Computed values

r2SCAN+rVV10//rev-vdW-DF2 gives the dissociation of adsorbed CH₃C(C)CH₂ into adsorbed CH₃C(C)CH and H on the Al/Ru-terminated RuAl(110) surface (remark: not checked against measurements; the slab's lower magnetic state isn't used) a reaction energy with each species adsorbed separately of -0.19 eV.
optB86b-vdW on r2SCAN geometries predicts that a magnesium-for-tantalum substitution in tetragonal Ta₄N₅ (I4/m) (remark: not checked against measurements) has a solution energy of Mg relative to bulk Mg and bulk Ta of 0.30 eV.
DFT-r2SCAN gives a free-standing 3.89 nm thick (010) film of HfSi2 (Cmcm) (26 atomic layers, both faces Si-terminated and cut 2.10 Å above the next Hf layer, 300 K, current along [100]) (remark: not checked against measurements) a G_ball/W (ΔEF = -0.2 eV) of 17.2 G₀/nm, a G_ball/W (ΔEF = -0.1 eV) of 16.8 G₀/nm, a G_ball/W (ΔEF = +0.1 eV) of 18.0 G₀/nm and a G_ball/W (ΔEF = +0.2 eV) of 20.4 G₀/nm.
B3LYP-D4/C-PCM predicts that the second transition state in the aqueous cleavage of the Si-N bond of Si(NHSiH3)2(OH)-NHSiH3 (a cluster model of silicon nitride) by H3PO4 (3 further explicit waters, etchant at 1 mol/L, associative path; at this point: Si-N breaks) has an interatomic distance r(Si-N) for the bond to the departing group of 2.610 Å and an imaginary frequency magnitude of 75 cm-1.
r2SCAN+rVV10 predicts that an Al atom (bonded to C and 2 Cl, and to O of the surface) of intact adsorbed AlMeCl2 on (101)-oriented α-cristobalite SiO₂ with surface concentrations of 2.4 × 10¹⁴ OSi(CH3)3/cm² and 2.4 × 10¹⁴ OH/cm² (adsorbed at a surface density of 0.61 × 10¹⁴ per cm²) (remark: one of several forms of this termination) has a bond length d(Al-C) of 1.94 Å, a minimum bond distance r_min(Al–Cl) of 2.13 Å, a maximum Al–Cl bond length of 2.15 Å, a length of the Al-O bond to the substrate of 1.92 Å and a height h above the top non-H atom of the adsorbate-free slab of -1.7 Å.
RPBE on rescaled r2SCAN geometries gives a substrate-free layer, 0.21 nm thick, parallel to the (11-20) plane of hexagonal IrAl₃ (P6₃/mmc) (1 monolayer) (remark: this method missed its lab check on elements' work functions; partly reconstructed from the ideal cut) a WF of 4.57 eV.
RPBE//r2SCAN+rVV10 predicts that the removal of one surface atom as AlCl3(g) on initially clean α-Al₂O₃(1-102) after 1:2 replacement of oxygen by chlorine (6.6 O nm⁻² replaced) (1.22 nm² supercell) (remark: not checked against measurements; a rebuilt layer, which a real surface needn't reach; an upper bound) has an E_rem, lowest value among the sites found, any ligands sourced from the surface of 0.35 eV.
DD-r2SCAN predicts that a chromium-for-titanium substitution in anatase TiO₂ (M_tot = 1 μ_B at q = +3, M_tot = 2 μ_B at q = +2) (remark: the same atoms are lower as another defect; the spin is unsure; the carrier changes its orbital on the way; the host also self-traps holes; such barriers missed their lab check, and real ones can be far lower) has a ΔEb for h⁺ capture (Marcus), initial charge state +2 of 0.02 eV.
rev-vdW-DF2 predicts that Ru(CH3)Cp(CO)2 adsorbed on Ru(0001) precovered with 10.1 O per nm² (supercell area of 1.59 nm²) (remark: this method missed its lab check on clean surfaces; it may split as it lands) has a ΔΔE_ads vs. clean surface (positive = weaker binding) of 1.58 eV.
r2SCAN ΔSCF on r2SCAN+rVV10 geometries gives a C atom (in a molecule with no bond to the surface; bonded to H, 2 C and Ru; one of 8 alike) of intact adsorbed Ru(EtCp)2 on amorphous HfO₂ bearing 6.7 OH groups per square nanometer (adsorbed at a surface density of 0.84 × 10¹⁴ per cm²) (remark: its lab check passed, but had no case like this; one small patch, and a learned potential made the glass) an EB(C 1s) (adsorbate-free surface E_vac = 0, calibrated to one experimental line) of 289.15 eV.
HSE06//r2SCAN+rVV10 gives H-passivated Ge(111) slab, one H per top Ge atom, with 3.2 H per square nanometre adsorbed on it (1.25 nm² supercell) (remark: a rebuilt layer, which a real surface needn't reach; r2SCAN+rVV10 missed its lab check on level shifts) a vacuum level offset between the modified and unmodified surfaces (modified minus unmodified), referenced to the bulk-like region of the slab of -0.01 eV.
HSE06 on r2SCAN geometries predicts that a Zn atom (bonded to 3 O; to 4 O without the defect; 2.29 Å from the defect) at an O vacancy (charge 0; the missing O was bonded to 1 Ga and 3 Zn; nearest metals Zn at 1.2 Å, Ga at 1.9 Å, Zn at 2.3 Å, Zn at 2.6 Å and Zn at 3.6 Å) in amorphous In-Ga-Zn oxide (In:Ga:Zn = 2:1:2) (remark: such values missed their lab check; a learned potential made the glass) has a nuclear quadrupole coupling constant C_Q of ⁶⁷Zn of 40.0 MHz.
LC-ωPBE-D3(BJ)/SMD//B3LYP-D4 gives aq. H₂O₂ oxidation of GeF₃-SiH₃ (Ge-Si bond, SiGe cluster model) (multistep oxidation in 1 M etchant with 3 extra explicit solvent waters) (remark: this method missed its lab check; ωB97M-V's barriers for Ge and SiGe are far above those from measured etch rates) a largest free energy barrier at 25 °C measured from the reactants or any preceding on- or off-pathway minimum of 84.4 kJ mol⁻¹ and a decadic logarithm of the Eyring–Polanyi rate per bond in s⁻¹ at 25 °C with etchant at 1 mol dm⁻³ of -2.0.
LAK on r2SCAN geometries gives a Ga atom (neighbours O at 1.82, 1.87, 1.88 and 1.89 Å; nearest metal Ga at 2.89 Å; 6.57 Å from the defect) at an O vacancy holding one H (charge 0; as H on metal; the missing O was bonded to 1 In and 2 Ga; nearest metals Ga at 1.8 Å, Ga at 2.2 Å, In at 2.2 Å, Ga at 2.9 Å and Ga at 3.3 Å) in amorphous In-Ga-O with In:Ga = 1:5 (remark: not checked against measurements; a learned potential made the glass; it may ionize in a larger cell; the isotropic part lacks core polarization; this form is never the stable one in HSE06) an isotropic hyperfine coupling a_iso of gallium-69 of 120 MHz, a ⁶⁹Ga hyperfine tensor principal component with the smallest absolute value of 117 MHz, a principal ⁶⁹Ga hyperfine coupling constant of intermediate magnitude of 117 MHz and a largest-magnitude ⁶⁹Ga A-tensor principal component of 126 MHz.
LAK on r2SCAN geometries predicts that an In atom (bonded to 5 O at 2.05 to 2.16 Å) in amorphous indium gallium zinc oxide with an atomic ratio of In:Ga:Zn = 2:1:1 (defect-free, melt-quenched sample 8) (remark: such values missed their lab check, which had only other elements; a learned potential made the glass) has a ¹¹⁵In NQCC (C_Q) of 201 MHz.
HSE06 ΔSCF on r2SCAN geometries gives the complex formed by an aluminum-for-magnesium substitution and a boron-for-magnesium substitution in rocksalt MgO (charge +2, atom: Al with 6 O at 1.92 to 2.05 Å, part of the defect) (remark: such values missed their lab check, which had only other elements) an Al 2p core-level binding energy shift relative to substitutional Al on the Mg site in charge state +1 of 0.06 eV.